DFT results

Zr2Si (I4/mcm)
functional: MS-PBEl
near-Fermi-level density of states (DOS, window half-width ≈ 0.4 eV): 0.569 states/eV per atom

SrPd3Si (P4/nmm, #129), point defect V_Sr×, supercell size: 40 atoms
functional: OFR2
near-Fermi-level density of states (DOS, window half-width ≈ 0.4 eV): 0.420 states/eV per atom

LaPt4CuAl2 (C2/m, #12)
functional: r²SCAN
near-Fermi-level density of states (DOS, window half-width ≈ 0.4 eV): 0.391 states/eV per atom

Ba2TiFeO6 (Fm-3m, #225), point defect V_Ti×, supercell size: 40 atoms
functional: r²SCAN
near-Fermi-level density of states (DOS, window half-width ≈ 0.4 eV): 0.422 states/eV per atom
electron spin polarization in an energy window around E_F: -4.13 %
net spin magnetisation per cell: 12.27 μB
maximum spin magnetic moment on a single atom: 2.583 μB

titanium monosulphide (P63/mmc, #194), point defect C_S, 1 of 18 replaced
functional: vdW-DF3-opt2
near-Fermi-level density of states (DOS, window half-width ≈ 0.4 eV): 0.667 states/eV per atom

4Ha-niobium(IV) selenide
functional: HSE06+D3(BJ)
near-Fermi-level density of states (DOS, window half-width ≈ 0.4 eV): 0.606 states/eV per atom

Gd4RhIn (F-43m, #216), point defect V_Rh×, supercell size: 24 atoms
functional: r²SCAN
near-Fermi-level density of states (DOS, window half-width ≈ 0.4 eV): 0.908 states/eV per atom
electron spin polarization in an energy window around E_F: 13.00 %
net spin magnetisation per cell: 123.4 μB
maximum spin magnetic moment on a single atom: 7.663 μB

Cu6NbWTe8 (P-4m2), neutral Cu-on-Te antisite (next to 3 Cu and 1 W), 32-atom cell
functional: SG4
near-Fermi-level density of states (DOS, window half-width ≈ 0.4 eV): 0.273 states/eV per atom

TaHf2S4TeSe (Cm)
functional: optB88-vdW
near-Fermi-level density of states (DOS, window half-width ≈ 0.4 eV): 0.499 states/eV per atom
formation energy referenced to the Cm phases of TaHf2S4Se2 and TaHf2S4Te2: 0.362 meV atom⁻¹

La3Pt2NiZn3 (P-62m, #189)
functional: PBEsol
near-Fermi-level density of states (DOS, window half-width ≈ 0.4 eV): 0.651 states/eV per atom

AlB3PAs3 (Pm, #6), point defect V_As× (site 2 of 3), supercell size: 32 atoms
functional: TPSS
near-Fermi-level density of states (DOS, window half-width ≈ 0.4 eV): 0.117 states/eV per atom

HfTa3N6 (P21/m), neutral Ta vacancy (site 3 of 3), 40-atom cell
functional: r2SCAN+SOC
near-Fermi-level density of states (DOS, window half-width ≈ 0.4 eV): 0.121 states/eV per atom

SrRh5P2 (Immm, #71)
functional: r²SCAN
near-Fermi-level density of states (DOS, window half-width ≈ 0.4 eV): 0.542 states/eV per atom
VRH shear modulus G: 62.09 GPa
VRH Young's modulus: 165.6 GPa
ν_VRH: 0.333
speed of sound (longitudinal, polycrystalline): 5.330 km/s
isotropic aggregate V_S: 2.667 km/s

Ag12InSn3 (P4/mmm), neutral Sn vacancy (site 1 of 2), 32-atom cell
functional: PBEsol
remark: doubtful
near-Fermi-level density of states (DOS, window half-width ≈ 0.4 eV): 0.321 states/eV per atom

MgZr2In5 (Pbam, #55), point defect Cd_In (site 2 of 3), 1 of 20 replaced
functional: r²SCAN
near-Fermi-level density of states (DOS, window half-width ≈ 0.4 eV): 0.354 states/eV per atom

AgSn2GeAs4 (I-42m, #121), point defect V_Ag×, supercell size: 32 atoms
functional: PBEsol
near-Fermi-level density of states (DOS, window half-width ≈ 0.4 eV): 0.344 states/eV per atom

Zr3TiTe8 (C2/m), neutral Te vacancy (site 4 of 4), 24-atom cell
functional: rVV10
near-Fermi-level density of states (DOS, window half-width ≈ 0.4 eV): 0.567 states/eV per atom

RuCoNiAl3 (P4mm, #99), point defect Pb_Al (next to 6 Al, 4 Co and 4 Ni), 1 of 12 replaced
functional: r²SCAN
near-Fermi-level density of states (DOS, window half-width ≈ 0.4 eV): 0.391 states/eV per atom
electron spin polarization in an energy window around E_F: 4.65 %
net spin magnetisation per cell: 1.931 μB
maximum spin magnetic moment on a single atom: 0.691 μB

Sc2AsSb (R-3m, #166)
functional: HSE06
near-Fermi-level density of states (DOS, window half-width ≈ 0.4 eV): 0.120 states/eV per atom

Fe5Sb2As2 (Imm2, #44)
functional: PBEsol
near-Fermi-level density of states (DOS, window half-width ≈ 0.4 eV): 0.864 states/eV per atom
electron spin polarization in an energy window around E_F: -25.28 %
maximum spin magnetic moment on a single atom: 2.101 μB
formation energy referenced to the Imm2 phases of Fe5Sb4 and Fe5As4: 73.12 meV atom⁻¹

hexagonal PtSn, point defect Y_Pt, 1 of 16 replaced
functional: HISS
near-Fermi-level density of states (DOS, window half-width ≈ 0.4 eV): 0.320 states/eV per atom

Ni2ZnAl2 (P-3m1, #164), point defect V_Ni×, supercell size: 30 atoms
functional: HSE06
near-Fermi-level density of states (DOS, window half-width ≈ 0.4 eV): 0.323 states/eV per atom

Ta2Mo3C2N3 (P3m1, #156)
functional: HISS
remark: doubtful
near-Fermi-level density of states (DOS, window half-width ≈ 0.4 eV): 0.163 states/eV per atom

Hf2Pd (Fd-3m), neutral N interstitial, 24-atom cell
functional: HSE06
remark: doubtful: the k-mesh, or the interpolation on it, may be too coarse
near-Fermi-level density of states (DOS, window half-width ≈ 0.4 eV): 0.501 states/eV per atom

Cu2HgPbS3Se (Cm, #8)
functional: LDA
near-Fermi-level density of states (DOS, window half-width ≈ 0.4 eV): 0.387 states/eV per atom

Mo4NiCuAl10 (Pmmm, #47)
functional: HSE06
near-Fermi-level density of states (DOS, window half-width ≈ 0.4 eV): 0.259 states/eV per atom

CaY3Bi4 (P2/c, #13)
functional: r²SCAN
near-Fermi-level density of states (DOS, window half-width ≈ 0.4 eV): 0.395 states/eV per atom

Mg3VRh4 (R-3m), Au substituting for Rh (next to 7 Mg, 6 Rh and 1 V), 1 in 16
functional: r2SCAN+rVV10
near-Fermi-level density of states (DOS, window half-width ≈ 0.4 eV): 0.412 states/eV per atom

ZrNiGa (P-62m, #189), point defect Nb_Zr, 1 of 9 replaced
functional: N12
near-Fermi-level density of states (DOS, window half-width ≈ 0.4 eV): 0.542 states/eV per atom

TiGaAl (I41/amd), neutral Al vacancy, 24-atom cell
functional: MGGAC
near-Fermi-level density of states (DOS, window half-width ≈ 0.4 eV): 0.441 states/eV per atom

Zr5Sb3Se (P63/mcm, #193)
functional: PBEsol
near-Fermi-level density of states (DOS, window half-width ≈ 0.4 eV): 0.579 states/eV per atom

NbW2S3Se3 (P3m1, #156), vanadium-on-Nb substitution, 1 of 4 replaced
functional: HSE06+D3(BJ)
near-Fermi-level density of states (DOS, window half-width ≈ 0.4 eV): 0.077 states/eV per atom
electron spin polarization in an energy window around E_F: -58.92 %
net spin magnetisation per cell: 3.719 μB
maximum spin magnetic moment on a single atom: 1.503 μB